Calculated properties

* the aqueous equilibrium [Au(C5H7O2)(H2O)3]²⁺ ⇌ [Au(C5H7O2)(OH)(H2O)2]⁺ + H⁺, ligand, in any protonation state: acetylacetonate: ωB97M-V/SMD//B3LYP-D4 with 12 explicit outer waters plus a DLPNO-CCSD(T) correction found without them (remark: the same calculation in ωB97M-V/SMD missed its lab check; the method's mean absolute error on like measurements is 1.9 log units) pK_a at 25 °C -2.2
* ordered Mg₀.₅Zn₀.₅Se [No. 115], antimony atom occupying a magnesium lattice site (SbMg), alloy with ordered site occupancies: HSE06 (remark: a charge may not be stable; the host's gap may be too narrow) (2+/3+) thermodynamic transition level above the valence band edge 0.15 eV, (2+/3+) thermodynamic transition level below the conduction band edge 2.79 eV